| crystal | symmetry | system | theory | remark | result |
|---|---|---|---|---|---|
| orthorhombic CaTe2O7 | #74 | - | r2SCAN meta-GGA | - | formation energy -1.48 eV per atom |
| tetragonal Pt6Si2P | #139 | - | r2SCAN meta-GGA | - | net magnetization 0.00 μB per atom |
| hexagonal In5IrCa3 | #189 | - | r2SCAN meta-GGA | - | volume 25.0 Å3/atom |
| orthorhombic V2SrO5 (021) surface | #59 | - | r2SCAN meta-GGA | - | E_surf 0.85 J/m² |
| tetragonal W4Nb2Ta7NaSe2 | #123 | - | r2SCAN meta-GGA | - | formation energy -0.29 eV per atom |
| tetragonal ordered Al2Ge0.5Si0.5Te | #121 | - | HSE06+D3 | - | net magnetization 0.00 μB per atom |
| SbTe2 | P-3m1 | (10-11) surface | r2SCAN+D4 | perhaps lowered by a distortion | E_surf 0.20 J/m² |
| PdSe | R-3m | (0001) surface | r2SCAN meta-GGA | - | E_surf 0.15 J/m² |
| tetragonal Fe2SiB2 | #127 | - | r2SCAN meta-GGA | - | largest atomic magnetic moment 1.59 μB; saturation magnetic polarisation Js 0.88 T; absolute DOS spin polarization at EF 32 %; energy advantage of parallel spin alignment over the best alternative arrangement 36 meV per magnetic atom |
| rhombohedral Hf3W2P6O24 | #146 | - | r2SCAN+U | - | calculated smallest direct band-gap energy Eg,dir 2.95 eV; calculated SOC-corrected band gap 2.72 eV |
| tetragonal MoPtMgO6 | #113 | - | r2SCAN meta-GGA | - | net magnetization 0.00 μB per atom |
| FePt4 | I4/m | (121) surface | r2SCAN meta-GGA | - | E_surf 1.64 J/m² |